First-principles data

Compound & Space group & Case & Functional & Remark & e²qQ/h of ²⁷Al [MHz] & net spin within the atom's Voronoi cell [electrons] \\
\hline
wurtzite aluminum nitride & P6$_{3}$mc & S–Zr complex (S$_{\mathrm{N}}$–Zr$_{\mathrm{Al}}$), charge -1, spin 1/2, about C1 symmetry, nucleus: Al with 3 N at 1.85 to 1.87 Å and 1 S at 2.18 Å, 3.77 Å from the atom with the most spin & r²SCAN on HSE06 geometries & the ground state is unsure & 7.40 & 0.013 \\